Simulation summary

compound, symmetry, system, functional, remark, density of states within about 0.2 eV of the Fermi level [states/eV per atom]
Rh3In4, "R-3m, no. 166", "(10-11) surface, 11.5 Å thick layer", r2SCAN+SOC, -, 0.601
ZrPd2Al5, -, "(100) thin film, thickness ≈ 10 Å, indices referred to the ordered cell", PBEsol, -, 0.381
MgZr2Rh, "P4mm, no. 99", "(110) surface, 4.6 Å thick layer", HSE06, doubtful, 0.555
NbPt4Pd2, C2/m, "(110) surface, 10.7 Å film", optPBE-vdW, -, 0.712
BaIr2Sn2, "Fddd, no. 70", "(010) surface, 8.6 Å thick layer", r2SCAN, -, 0.531
BaSc2S3, "P-3m1, no. 164", "(11-20) surface, 5.7 Å thick layer", optB88-vdW, -, 0.553
Pd4Au5, "I4/mmm, no. 139", "(100) surface, 8.5 Å thick layer", PBEsol, -, 0.931
WPd3, "Pmmn, no. 59", "(100) surface, 6.8 Å thick layer", r2SCAN+SOC, -, 0.818